Calculated properties

LDA run on Zn3CdS3Se (Cm, monoclinic), +1.6% equibiaxial strain in (001) finished: hole effective mass (harmonic mean over directions) = 0.307 mₑ, strain energy = 3.169 meV/atom, mean in-plane stress σ∥ (positive = tensile) = 1.518 GPa
r2SCAN run on Ba2ZrPbO6 (P4/mmm) (remark: doubtful) finished: hole effective mass (harmonic mean over directions) = 1.536 mₑ
PBE+D3(BJ) run on WSSe (P3m1, trigonal), +1.5% [11-20] uniaxial strain, lateral dimensions fixed finished: hole effective mass (harmonic mean over directions) = 0.722 mₑ
PBEsol run on caesium silver indium chloride double perovskite (Fm-3m, cubic), +4.5% equibiaxial strain in (001) (remark: doubtful) finished: hole effective mass (harmonic mean over directions) = 0.786 mₑ
RPBE run on LiInO2 (I41/amd), -1.2% biaxial strain in the (001) plane finished: hole effective mass (harmonic mean over directions) = 1.394 mₑ, strain energy = 2.579 meV/atom, mean in-plane stress σ∥ (positive = tensile) = -2.054 GPa
mBJ run on NaKO8I2 (R-3m, rhombohedral) (remark: doubtful) finished: hole effective mass (harmonic mean over directions) = 5.715 mₑ
mBJ run on Al2GaB2As5 (Imm2, orthorhombic) finished: hole effective mass (harmonic mean over directions) = 0.303 mₑ
PBE run on Al2Ga3PAs4 (R3m, rhombohedral) finished: hole effective mass (harmonic mean over directions) = 0.135 mₑ
rVV10 run on AgNO2 (silver(I) nitrite) (Imm2, orthorhombic), +1.2% axial strain in the [100] direction finished: hole effective mass (harmonic mean over directions) = 1.714 mₑ, strain energy = 0.086 meV/atom, uniaxial stress σ (positive in tension) = 0.181 GPa
PBEsol run on ZnMgSe2 (R3m, rhombohedral) finished: hole effective mass (harmonic mean over directions) = 0.309 mₑ, VRH shear modulus G = 19.94 GPa, polycrystalline Young's modulus (Hill) = 53.41 GPa, elastic stiffness coefficient c11 = 87.79 GPa, elastic stiffness coefficient c12 = 40.85 GPa
LDA run on Pb2Na2Cl3I3 (P-4m2, tetragonal), under an applied pressure of 2 GPa finished: hole effective mass (harmonic mean over directions) = 0.422 mₑ
PBE run on Ga3InO6 (Cm, monoclinic), +4.5% equibiaxial strain in (010) finished: hole effective mass (harmonic mean over directions) = 4.870 mₑ, strain energy = 37.59 meV/atom, mean in-plane stress σ∥ (positive = tensile) = 10.74 GPa